Task: estimate the r²SCAN + transition-state theory result for H interstitial in amorphous In-W-Zn-O (In:W:Zn = 3:1:2) (155-atom sample no. 2) (remark: a learned potential made the glass; the activation energy is too high, to judge by measurements on In-Ga-Zn oxides).
Answer: log₁₀(D / cm² s⁻¹) in charge state +1 at 100 °C -15.9, log₁₀(D / cm² s⁻¹) in charge state +1 at 200 °C -13.1, log₁₀(D / cm² s⁻¹) in charge state +1 at 300 °C -11.2 and log₁₀(D / cm² s⁻¹) in charge state +1 at 400 °C -10.0

Q: What does DD-PBE0 + transition-state theory with r²SCAN prefactors give for interstitial H in amorphous In-W-O with an In/W atomic ratio of 5/1 (165-atom sample no. 2) (remark: a learned potential made the glass; the activation energy is too high, to judge by measurements on In-Ga-Zn oxides)?
A: The log₁₀(D / cm² s⁻¹) in charge state +1 at 100 °C is -23.5, the log₁₀(D / cm² s⁻¹) in charge state +1 at 200 °C is -18.7, the log₁₀(D / cm² s⁻¹) in charge state +1 at 300 °C is -15.6 and the log₁₀(D / cm² s⁻¹) in charge state +1 at 400 °C is -13.5.

Q: What does DD-PBE0 + transition-state theory with r²SCAN prefactors give for H interstitial in amorphous In-Al-Zn-O (In:Al:Zn = 3:1:2) (154-atom sample no. 1) (remark: a learned potential made the glass; the activation energy is too high, to judge by measurements on In-Ga-Zn oxides)?
A: The log₁₀(D / cm² s⁻¹) in charge state +1 at 100 °C is -18.5, the log₁₀(D / cm² s⁻¹) in charge state +1 at 200 °C is -14.9, the log₁₀(D / cm² s⁻¹) in charge state +1 at 300 °C is -12.5 and the log₁₀(D / cm² s⁻¹) in charge state +1 at 400 °C is -10.8.

Q: What does HSE06 (relaxed in HSE06) + transition-state theory with r²SCAN prefactors give for H interstitial in amorphous In-Ga-Mg-O (In:Ga:Mg = 1:1:1) (154-atom sample no. 3) (remark: a learned potential made the glass; the activation energy is too high, to judge by measurements on In-Ga-Zn oxides)?
A: The log₁₀(D / cm² s⁻¹) in charge state +1 at 100 °C is -21.1, the log₁₀(D / cm² s⁻¹) in charge state +1 at 200 °C is -16.8, the log₁₀(D / cm² s⁻¹) in charge state +1 at 300 °C is -14.1 and the log₁₀(D / cm² s⁻¹) in charge state +1 at 400 °C is -12.1.

Task: estimate the HSE06 (relaxed in HSE06) + transition-state theory with r²SCAN prefactors result for interstitial H in amorphous Ga-Zn-O with an Ga/Zn atomic ratio of 2/1 (mean over samples) (remark: a learned potential made the glass; the activation energy is too high, to judge by measurements).
Answer: log₁₀(D / cm² s⁻¹) in charge state +1 at 100 °C -17.5

Task: estimate the HSE06 (relaxed in HSE06) + transition-state theory with r²SCAN prefactors result for interstitial H in amorphous Ga-Zn-O with an Ga/Zn atomic ratio of 1/5 (150-atom sample no. 2) (remark: a learned potential made the glass; the activation energy is too high, to judge by measurements).
Answer: log₁₀(D / cm² s⁻¹) in charge state +1 at 100 °C -22.2, log₁₀(D / cm² s⁻¹) in charge state +1 at 200 °C -17.7, log₁₀(D / cm² s⁻¹) in charge state +1 at 300 °C -14.7 and log₁₀(D / cm² s⁻¹) in charge state +1 at 400 °C -12.6

Task: estimate the DD-PBE0 + transition-state theory with r²SCAN prefactors result for interstitial H in amorphous Sn-Zn-O with an Sn/Zn atomic ratio of 1/2 (mean over samples) (remark: a learned potential made the glass; the activation energy is too high, to judge by measurements on In-Ga-Zn oxides).
Answer: log₁₀(D / cm² s⁻¹) in charge state +1 at 100 °C -16.8, log₁₀(D / cm² s⁻¹) in charge state +1 at 200 °C -13.6, log₁₀(D / cm² s⁻¹) in charge state +1 at 300 °C -11.5 and log₁₀(D / cm² s⁻¹) in charge state +1 at 400 °C -10.0

Q: What does HSE06 (relaxed in HSE06) + transition-state theory with r²SCAN prefactors give for H interstitial in amorphous In-Ga-Zn-O (In:Ga:Zn = 2:2:1) (168-atom sample no. 8) (remark: a learned potential made the glass; the activation energy is too high, to judge by measurements)?
A: The log₁₀(D / cm² s⁻¹) in charge state +1 at 100 °C is -15.2, the log₁₀(D / cm² s⁻¹) in charge state +1 at 200 °C is -12.4, the log₁₀(D / cm² s⁻¹) in charge state +1 at 300 °C is -10.5 and the log₁₀(D / cm² s⁻¹) in charge state +1 at 400 °C is -9.2.

Q: What does HSE06 + transition-state theory with r²SCAN prefactors give for H interstitial in amorphous In-Sn-Zn-O (In:Sn:Zn = 4:1:1) (mean over samples) (remark: a learned potential made the glass; the activation energy is too high, to judge by measurements on In-Ga-Zn oxides)?
A: The lg(D / cm² s⁻¹) at 100 °C, Fermi level at E_C, with trapping at charge -1 is -17.6, the lg(D / cm² s⁻¹) at 200 °C, Fermi level at E_C, with trapping at charge -1 is -14.1, the lg(D / cm² s⁻¹) at 300 °C, Fermi level at E_C, with trapping at charge -1 is -11.8 and the lg(D / cm² s⁻¹) at 400 °C, Fermi level at E_C, with trapping at charge -1 is -10.3.

Task: estimate the DD-PBE0 + transition-state theory with r²SCAN prefactors result for interstitial H in amorphous In-Ti-O with an In/Ti atomic ratio of 5/1 (155-atom sample no. 3) (remark: a learned potential made the glass; the activation energy is too high, to judge by measurements on In-Ga-Zn oxides).
Answer: log₁₀(D / cm² s⁻¹) in charge state +1 at 100 °C -19.2, log₁₀(D / cm² s⁻¹) in charge state +1 at 200 °C -15.5, log₁₀(D / cm² s⁻¹) in charge state +1 at 300 °C -13.2 and log₁₀(D / cm² s⁻¹) in charge state +1 at 400 °C -11.5

Task: estimate the HISS + transition-state theory with r²SCAN prefactors result for H interstitial in amorphous InGaZnO4 (168-atom sample no. 1) (remark: a learned potential made the glass; the activation energy is too high, to judge by measurements).
Answer: log₁₀(D / cm² s⁻¹) in charge state +1 at 100 °C -20.6, log₁₀(D / cm² s⁻¹) in charge state +1 at 200 °C -16.2, log₁₀(D / cm² s⁻¹) in charge state +1 at 300 °C -13.3 and log₁₀(D / cm² s⁻¹) in charge state +1 at 400 °C -11.3

Q: What does HISS + transition-state theory with r²SCAN prefactors give for interstitial H in amorphous In-Ga-Zn oxide (In:Ga:Zn = 1:4:1) (174-atom sample no. 8) (remark: a learned potential made the glass; the activation energy is too high, to judge by measurements)?
A: The lg(D / cm² s⁻¹) at 100 °C, Fermi level at E_C, with trapping at charge -1 is -23.6, the lg(D / cm² s⁻¹) at 200 °C, Fermi level at E_C, with trapping at charge -1 is -18.7 and the lg(D / cm² s⁻¹) at 300 °C, Fermi level at E_C, with trapping at charge -1 is -15.5.

Task: estimate the DD-PBE0 + transition-state theory with r²SCAN prefactors result for interstitial H in amorphous In-Si-O with an In/Si atomic ratio of 14/1 (152-atom sample no. 5) (remark: a learned potential made the glass; the activation energy is too high, to judge by measurements on In-Ga-Zn oxides).
Answer: log₁₀(D / cm² s⁻¹) in charge state +1 at 100 °C -19.4, log₁₀(D / cm² s⁻¹) in charge state +1 at 200 °C -15.7, log₁₀(D / cm² s⁻¹) in charge state +1 at 300 °C -13.2 and log₁₀(D / cm² s⁻¹) in charge state +1 at 400 °C -11.5

Task: estimate the r²SCAN + transition-state theory result for interstitial H in amorphous In-Ga-Zn oxide (In:Ga:Zn = 3:2:1) (mean over samples) (remark: a learned potential made the glass; the activation energy is too high, to judge by measurements).
Answer: lg(D / cm² s⁻¹) at 100 °C, Fermi level at E_C, with trapping at charge -1 -16.3

Task: estimate the DD-PBE0 + transition-state theory with r²SCAN prefactors result for H interstitial in amorphous In-Ga-Zn-O (In:Ga:Zn = 1:1:2) (162-atom sample no. 8) (remark: a learned potential made the glass; the activation energy is too high, to judge by measurements).
Answer: lg(D / cm² s⁻¹) at 100 °C, Fermi level at E_C, with trapping at charge -1 -16.9, lg(D / cm² s⁻¹) at 200 °C, Fermi level at E_C, with trapping at charge -1 -13.6, lg(D / cm² s⁻¹) at 300 °C, Fermi level at E_C, with trapping at charge -1 -11.5 and lg(D / cm² s⁻¹) at 400 °C, Fermi level at E_C, with trapping at charge -1 -10.0

Task: estimate the HSE06 (relaxed in HSE06) + transition-state theory with r²SCAN prefactors result for H interstitial in amorphous In-Hf-Zn-O (In:Hf:Zn = 3:1:2) (145-atom sample no. 1) (remark: a learned potential made the glass; the activation energy is too high, to judge by measurements on In-Ga-Zn oxides).
Answer: lg(D / cm² s⁻¹) at 100 °C, Fermi level at E_C, with trapping at charge -1 -17.2, lg(D / cm² s⁻¹) at 200 °C, Fermi level at E_C, with trapping at charge -1 -14.0, lg(D / cm² s⁻¹) at 300 °C, Fermi level at E_C, with trapping at charge -1 -11.9 and lg(D / cm² s⁻¹) at 400 °C, Fermi level at E_C, with trapping at charge -1 -10.4

Q: What does HSE06 (relaxed in HSE06) + transition-state theory with r²SCAN prefactors give for interstitial H in amorphous In-Ga-Zn oxide (In:Ga:Zn = 1:2:1) (171-atom sample no. 6) (remark: a learned potential made the glass; the activation energy is too high, to judge by measurements)?
A: The log₁₀(D / cm² s⁻¹) in charge state +1 at 100 °C is -13.8, the log₁₀(D / cm² s⁻¹) in charge state +1 at 200 °C is -11.4, the log₁₀(D / cm² s⁻¹) in charge state +1 at 300 °C is -9.9 and the log₁₀(D / cm² s⁻¹) in charge state +1 at 400 °C is -8.8.

Q: What does DD-PBE0 + transition-state theory with r²SCAN prefactors give for H interstitial in amorphous In-Ga-Zn-O (In:Ga:Zn = 10:1:1) (177-atom sample no. 4) (remark: a learned potential made the glass; the activation energy is too high, to judge by measurements)?
A: The log₁₀(D / cm² s⁻¹) in charge state +1 at 100 °C is -21.0, the log₁₀(D / cm² s⁻¹) in charge state +1 at 200 °C is -17.1, the log₁₀(D / cm² s⁻¹) in charge state +1 at 300 °C is -14.5 and the log₁₀(D / cm² s⁻¹) in charge state +1 at 400 °C is -12.6.

Q: What does HISS + transition-state theory with r²SCAN prefactors give for an O vacancy in amorphous In-Ga-Zn oxide (In:Ga:Zn = 5:1:6) (162-atom sample no. 3) (remark: a learned potential made the glass; not checked against measurements; corrected for the glass's own relaxation)?
A: The log₁₀(D / cm² s⁻¹) in charge state +2 at 100 °C is -22.7.